Calculated properties

Compound & Space group & System & Functional & Remark & E$_{f}$ [eV] \\
\hline
Li$_{3}$Ga$_{2}$ intermetallic & R$\bar{3}$m & $\mathrm{V_{Ga}}^{0}$, 35-atom host supercell, Ga-rich regime & DFT (PBEsol) & - & 1.4 \\
ordered Ta$_{0.25}$Nb$_{0.75}$C & P$\bar{6}$m2 & $\mathrm{B_{i}}^{0}$, 32-atom supercell, elemental reference states & DFT (PBE) & doubtful: it includes the strain energy of another functional's geometry & 2.3 \\
Ge3Si3N8 & C2 & neutral Ge vacancy (site 1 of 2), 28-atom cell, from the pure elements & PET-OMat-S (machine-learned potential) & - & 7.8 \\
ZrSnTe$_{4}$ (zirconium tin telluride) & - & $\mathrm{V_{Te}}^{0}$ (next to 2 Sn and 1 Zr) in a sheet, 36-atom supercell, elemental reference states & DFT (PBE) & - & 0.3 \\
AlGa$_{2}$PAs$_{2}$ & Imm2 & $\mathrm{Ga_{Al}}^{0}$, 30-atom supercell, elemental reference states & PET-OMat-S (machine-learned potential) & - & 0.4 \\
WMoC (tungsten molybdenum carbide) & P2$_{1}$2$_{1}$2 & $\mathrm{V_{W}}^{0}$, 24-atom supercell, elemental reference states & PET-MAD-S 1.6 (machine-learned potential) & - & 2.3 \\
Ni$_{4}$AgCuSn$_{2}$ intermetallic & R$\bar{3}$m & $\mathrm{V_{Cu}}^{0}$, 32-atom supercell, elemental reference states & DFT (PBEsol) & - & 1.1 \\
Y2AlSi2 & C2/m & neutral Y-on-Al antisite, under +1.5% of biaxial strain in the (001) plane, 35-atom cell, from the pure elements & DFT (PBEsol) & - & 0.7 \\
CdSn$_{2}$Te$_{3}$ (cadmium tin telluride) & P$\bar{3}$m1 & $\mathrm{Sn_{Cd}}^{0}$, 24-atom supercell, elemental reference states & DFT (PBEsol) & doubtful & -0.2 \\
rhombohedral MgGeTi2O6 & No. 146 & neutral germanium-site vacancy, 40-atom cell, from the pure elements & MACE-MPA-0 (machine-learned potential) & - & -1.1 \\
IrRhAl$_{2}$ intermetallic & P4/mmm & $\mathrm{V_{Ir}}^{0}$, 32-atom supercell, elemental reference states & DFT (r2SCAN) & doubtful & 1.7 \\
ordered Mg$_{0.375}$Cd$_{0.625}$Se$_{0.25}$Te$_{0.75}$ & R3m & $\mathrm{Mg_{Cd}}^{0}$ (site 2 of 5), 48-atom supercell, elemental reference states & DFT-LDA & - & -1.0 \\